hexagonal Mo1 Po2 in P63/mmc | HSE06 | calculated minimum direct energy gap: 1.25 eV
zircon-type ScAsO4 | r²SCAN+rVV10 | calculated minimum direct energy gap: 4.71 eV
AgHg2BSe4 in I-4 | HSE06+D3 | calculated minimum direct energy gap: 0.77 eV | calculated Eg (with SOC): 0.66 eV | mass density: 7.53 g cm⁻³ | decomposition energy ΔEd (compound minus competing phases): 36 meV atom⁻¹
tetragonal Ba2 In2 O6 Sr1 in I4/mmm | HSE06 | calculated minimum direct energy gap: 3.07 eV | calculated Eg (with SOC): 2.24 eV | mass density: 6.28 g cm⁻³ | decomposition energy ΔEd (compound minus competing phases): 1 meV atom⁻¹
tetragonal Mg1 P2 Sn1 in I-42d | HSE06 | calculated minimum direct energy gap: 2.10 eV
tetragonal Cu2 Li1 Ta1 Te4 in P-42m | HSE06 | calculated minimum direct energy gap: 2.08 eV | calculated Eg (with SOC): 1.59 eV
CsZn3I7 in P3m1 | HSE06 | calculated minimum direct energy gap: 2.77 eV | calculated Eg (with SOC): 2.50 eV
monoclinic Ba4 Bi3 K1 Sr3 Te3 in P21/m | HSE06 | calculated minimum direct energy gap: 1.13 eV | calculated Eg (with SOC): 0.71 eV
tetragonal Ba1 Cr1 O4 in I41/a | HSE06 | calculated minimum direct energy gap: 4.13 eV; vs measured: Ba1 Cr1 O4 (Pnma): band gap = 2.6 eV
Zn5O4S in I-4 | HSE06 | calculated minimum direct energy gap: 2.50 eV
orthorhombic Bi2WO6 in Pca21 | HSE06 | calculated minimum direct energy gap: 3.37 eV | calculated Eg (with SOC): 3.35 eV
Zn3Ti2O7 in Cmc21 | HSE06 | calculated minimum direct energy gap: 4.31 eV
trigonal Au1 Mg2 O4 Sc1 in P-3m1 | HSEsol | calculated minimum direct energy gap: 3.11 eV | calculated Eg (with SOC): 2.84 eV | mass density: 5.89 g cm⁻³ | decomposition energy ΔEd (compound minus competing phases): 55 meV atom⁻¹
NaRhRuO4 in Pnma | r2SCAN | calculated minimum direct energy gap: 0.30 eV
orthorhombic Be1 F6 Mg1 Zn1 in Pna21 | HSE06 | calculated minimum direct energy gap: 7.55 eV | mass density: 3.55 g cm⁻³ | decomposition energy ΔEd (compound minus competing phases): 99 meV atom⁻¹
orthorhombic I5 Na1 Sn2 in Cmcm | HSE06 | calculated minimum direct energy gap: 1.76 eV
rhombohedral Al1 S1 in R3m | HSE06 | calculated minimum direct energy gap: 3.30 eV
cubic Al6 Cd4 O13 in I-43m | HSE06 | calculated minimum direct energy gap: 3.98 eV | calculated Eg (with SOC): 3.89 eV
triclinic Gd1 La3 O24 W6 in P1 | HSE06 | calculated minimum direct energy gap: 5.40 eV
monoclinic Al3 Ca1 O7 Sc1 in P21/c | HSE06 | calculated minimum direct energy gap: 6.25 eV | mass density: 2.85 g cm⁻³ | decomposition energy ΔEd (compound minus competing phases): 41 meV atom⁻¹
trigonal Mg12C15H16Br24 in P3 | HSE06 | calculated minimum direct energy gap: 2.92 eV | calculated Eg (with SOC): 2.91 eV
tetragonal Ag1 In2 K1 S4 in I-42m | PBEsol | calculated minimum direct energy gap: 0.75 eV
tetragonal Ba1 Cd1 O2 in P-4m2 | r²SCAN+U | calculated minimum direct energy gap: 1.24 eV
monoclinic Cu2 La2 O5 in Pm | r²SCAN+U | calculated minimum direct energy gap: 1.28 eV
monoclinic H2 I1 Sc1 in P21/c | r2SCAN | calculated minimum direct energy gap: 2.36 eV
monoclinic Al5 As9 Be2 Si2 in C2 | HSE06 | calculated minimum direct energy gap: 1.14 eV | calculated Eg (with SOC): 1.04 eV | mass density: 3.86 g cm⁻³ | decomposition energy ΔEd (compound minus competing phases): 36 meV atom⁻¹
MnSiTe3 in Cc | r2SCAN | calculated minimum direct energy gap: 0.90 eV
monoclinic Al1 Ga1 In2 O6 in Cm | HSE06 | calculated minimum direct energy gap: 3.95 eV | calculated Eg (with SOC): 3.86 eV
tetragonal Cu1 Na2 S4 Sb1 in I-4 | HSE06 | calculated minimum direct energy gap: 2.12 eV | calculated Eg (with SOC): 2.11 eV | mass density: 3.02 g cm⁻³ | decomposition energy ΔEd (compound minus competing phases): 9 meV atom⁻¹
triclinic Rb2 Sn1 Te4 in P-1 | HSE06 | calculated minimum direct energy gap: 1.53 eV
triclinic Mo1 Na4 O5 in P-1 | HSE06 | calculated minimum direct energy gap: 4.41 eV
tetragonal Cu1 Li1 Na1 Rb1 Te2 in P4mm | HSE06+D3 | calculated minimum direct energy gap: 1.91 eV | calculated Eg (with SOC): 1.69 eV | mass density: 4.83 g cm⁻³ | decomposition energy ΔEd (compound minus competing phases): 34 meV atom⁻¹